DFT results

compound	space group	theory	ΔE_f [eV per atom]
orthorhombic Ce2Cu2LaPd2Si4	Immm	r2SCAN	-0.80
rhombohedral Mg2NdNi9	R-3m	r2SCAN	-0.20
triclinic C15H9BrN2O3S	P-1	r2SCAN+rVV10	-0.05
Sc2Fe17C2	C2/m	r2SCAN	-0.03
quadruple perovskite Cu3Fe4LuO12	-	r2SCAN+U	-1.59
Sb3Br2F16	C2/c	r2SCAN+rVV10	-2.17
monoclinic HfMgPd3	Cm	r2SCAN	-0.69
rhombohedral CuFe3Na3O8	R-3m	r2SCAN+U	-1.52